DFT results

1. clean Mo(110) surface, C atom (in CF; bonded to F, and to 4 Mo of the surface) of reacted CF2 (split into CF (on Mo) and F (on Mo)), coverage 0.89 per nm²: RPBE ΔSCF on r2SCAN+rVV10 geometries (remark: not checked against measurements; other products may be lower) core-level C 1s binding-energy shift (relative to C bonded to 2 F in gaseous CF2, after adding the adsorbate-free surface's work function) -9.01 eV
2. TiNI₂ on N/Ti-terminated TiN(100): rev-vdW-DF2 net Bader charge on the adsorbate -0.70 e, work function change on adsorption (one adsorbate per 1.07 nm²) 1.15 eV, highest harmonic wavenumber of the adsorbate 841 cm-1
3. gaseous GeMeCl⁺, doublet, cation of: chloro(methyl)germanium: ωB97X-D3(BJ) Ge-C distance 1.973 Å, Ge-Cl distance 2.068 Å, C-Ge-Cl angle 115 degrees
4. unsupported 8-cation-layer Hf₀.₅Zr₀.₅O₂ (100) slab cleaved from the tetragonal P42/nmc phase, indexed on a 3.6 × 3.6 × 5.2 Å cell, Hf and Zr in alternate planes, with 3 × (O replaced by NH) on each face per 37 Å² cell: r2SCAN+rVV10 (remark: not checked against measurements; it may have no barrier to the lower form; only metastable) mean bond length of NH bound to 3 cations (at the surface) 2.25 Å, mean Bader charge of NH bound to 3 cations (at the surface) -1.22 e, mean bond length of NH2 bound to 2 cations (at the surface) 2.36 Å, mean Bader charge of NH2 bound to 2 cations (at the surface) -0.66 e, mean bond length of O bound to 3 cations (at the surface) 2.14 Å, mean Bader charge of O bound to 3 cations (at the surface) -1.34 e
5. CH₂CH* → CH₂C* + H* on Pt(111): optB88-vdW//rev-vdW-DF2 (remark: not checked against measurements) reaction energy (each species adsorbed separately) -0.13 eV
6. Bi adatom on free-standing monolayer 2H-MoS₂: r2SCAN+rVV10+SOC (remark: its spin or shape changed in this method; such values missed their lab check) transition level above valence band (+1/0) 0.61 eV, transition level below conduction band (+1/0) 1.12 eV, transition level relative to the vacuum level (+1/0) -5.51 eV
7. clean Co(0001) surface, C atom (in C7H10Pt; bonded to H and 2 C, and to 2 Co of the surface) of reacted Pt(MeCp)Me3 (split into C7H10Pt (on Co) and 2 × CH3 (on Co)), coverage 1.19 per nm²: r2SCAN ΔSCF on r2SCAN+rVV10 geometries (remark: its lab check passed, but had no case like this; other products may be lower) core-level C 1s binding energy (from the Fermi level, calibrated to one measured line) 284.17 eV
8. (100) germanium with a 2×1 dimer reconstruction and every dimer atom singly H-terminated, etch step (*Ge)2(*GeH)GeH + MeOH(g) → (*Ge)2(*GeH)Ge(OCH3) + H2(g) (MeOH replacing H), 1.28 nm² cell: HSE06-D3(BJ)//r2SCAN+rVV10 (remark: not checked against measurements) adsorption energy before reaction (negative if bound) -0.30 eV, reaction energy (from the separated reactants to the separated products) -0.06 eV, reaction energy (from the separated reactants to the adsorbed products, before desorption) -0.15 eV, desorption energy of the gaseous product 0.09 eV
9. N on O's site in amorphous In-Ga-Zn oxide (In:Ga:Zn = 2:2:1), at an O site originally bonded to Zn at 1.91 Å, In at 2.14 Å, In at 2.18 Å, In at 2.25 Å: DD-PBE0 (remark: a learned potential made the glass; not checked against measurements, and a related check on crystals missed; one site in one model) transition level below conduction band (+1/-1) 1.13 eV, transition level above valence band (+1/-1) 2.43 eV
10. B-Nb₂O₅ (space group C2/c, monoclinic), Ruᵢ defect: HSE06 (remark: a lower state may be missing; this method missed its lab check on levels) emission width at 300 K (electron capture at charge +4) 0.62 eV
11. [Ta(C₂H₂O₃)(OH)₃(H₂O)] in aqueous solution, distorted octahedral, singlet, ligand bound by 1 alcohol O and 1 carboxyl O; ligand, in any protonation state: glycolate: ωB97M-V/SMD//B3LYP-D4 with no outer waters Wiberg bond order from Ta to the ligand's alcohol O 0.85, Wiberg bond order from Ta to the ligand's carboxyl O 0.48, lowest Wiberg bond order from Ta to hydroxide 0.92, highest Wiberg bond order from Ta to hydroxide 0.97, Wiberg bond order from Ta to water 0.28
12. Si(111) with one H on each top Si atom, etch step (*Si)2SiF2 → the surface without it + SiF2(g) (SiF2 leaving; once the site has reacted with 1 HF), 1.15 nm² cell: HSE06-D3(BJ)//r2SCAN+rVV10 (remark: r2SCAN+rVV10 missed its lab check on desorption) reaction energy (to the separated products) 3.26 eV
13. amorphous HfO2 on amorphous InGaZnO4, O atom (bonded to 1 H at 0.97 Å, 1 Zn at 2.03 Å and 2 In at 2.12 to 2.33 Å; bonded to the added H; 5.4 Å into the amorphous InGaZnO4 from the interface) at Al on Ga's site with added H (charge +1; 6.1 Å into the amorphous InGaZnO4 from the interface) in a stack: r2SCAN ΔSCF on HSE06 geometries (remark: atoms' shifts narrowly missed their lab check; one small model of the interface) core-level O 1s binding-energy shift (relative to the mean line inside the amorphous InGaZnO4 without the defect) 2.09 eV
14. the gas-phase reaction TiCl3(OtBu) → TiCl2(OtBu) + Cl: ωB97M-V//PBE0-D3(BJ) bond dissociation enthalpy at 298 K 373.0 kJ/mol, Gibbs energy of reaction at 298 K and 1 bar 329 kJ/mol, Gibbs energy of reaction at 500 K and 1 bar 298 kJ/mol, Gibbs energy of reaction at 700 K and 1 bar 268 kJ/mol
15. Y₃Al₅O₁₂ garnet, Znᵢ defect: r2SCAN distance from the Zn atom to its nearest neighbour, O (charge +2) 1.82 Å, distance from the Zn atom to its nearest neighbour, O (charge +1) 1.84 Å, distance from the Zn atom to its nearest neighbour, O (charge 0) 1.95 Å
16. TiO₂ (rutile), (110) film at +2% biaxial strain, space group Ima2, the ideal rutile cell's axes a ≤ b: PBEsol (remark: not checked against measurements; functionals disagree on how polar it is; the cell is polar, so this may be a frozen ferroelectric's response; undoped rutile TiO2 comes out much too soft) ionic polarization from formal charges 8.4 μC/cm²
17. Al₂O₃ (amorphous, bare surface), reaction aniline → NHPh* + H* (by N-H scission), 1.11 nm² cell, gas at 10 Pa: transition-state theory on ωB97M-V//r2SCAN+rVV10 (remark: r2SCAN+rVV10 missed its lab check on sticking probabilities; one patch of a glass that a learned potential made) Arrhenius activation energy of the reaction from the adsorbed state (250 °C) 0.99 eV, log10 of the rate constant of the reaction from the adsorbed state in s⁻¹ (250 °C) 3.7, log10 of the reverse rate constant in s⁻¹ (250 °C) 3.5, log10 of the forward rate per site in s⁻¹, ignoring the reverse reaction (250 °C) 3.7
18. the reaction Ru(tmm)(CO)3* → Ru(CO)3* + tmm* on Ru(0001), tmm: trimethylenemethane: rev-vdW-DF2 (remark: this method missed its lab check; DFT didn't follow the whole path) activation barrier from the adsorbed reactant 0.41 eV, energy of the transition state relative to the gas-phase reactant -2.99 eV
19. B + Rh system (two neutral atoms in free space), lowest electronic state found, spin-unrestricted: scalar-relativistic r2SCAN net number of unpaired spins (0.4 Å apart) 0.00, net number of unpaired spins (0.45 Å apart) 0.00, net number of unpaired spins (0.5 Å apart) 0.00, net number of unpaired spins (0.6 Å apart) 0.00, net number of unpaired spins (0.9 Å apart) 0.00, net number of unpaired spins (1 Å apart) 0.00
20. β-Si₃N₄ (space group P6₃/m, hexagonal), Ta_{Si} defect, net spin 1 μB at charge 0 and 0 μB at charge -1: HSE06 (remark: the spin is unsure; a lower electronic state was found; from an extrapolated curve; such barriers missed their lab check, and real ones can be far lower) classical capture barrier from the configuration-coordinate curves (hole capture at charge -1) 1.99 eV
21. La2NiGa10 (space group I4/mmm): r2SCAN lattice constant a 4.342 Å, lattice constant c 26.097 Å [measured: a = 4.292, c = 26.41 Å (Ce2NiGa10 type)]
22. α-quartz SiO₂ (space group P3₂21, trigonal), As_{Si}-S_{O} associate, charge +1: r2SCAN Bader charge of O (one atom 3.8 Å from the defect's centre) -1.62 e
23. surface reaction SiH₂I(ads) → SiHI(ads) + H(ads) on C49-TiSi₂(021) with Si termination (lattice parameters a < c < b): rev-vdW-DF2 (remark: this method missed its lab check) activation barrier from the adsorbed reactant 0.31 eV
24. polar o-ZrO₂ with 6.25% of the cations replaced by Lu and 1.56% of the O sites left vacant as compensation, (111) film at +2% biaxial strain, one quasi-random Zr30Lu2O63 cell: r2SCAN+rVV10 mean Born effective charge of Lu 3.87 e, mean Born effective charge of Zr 5.34 e, mean Born effective charge of O -2.67 e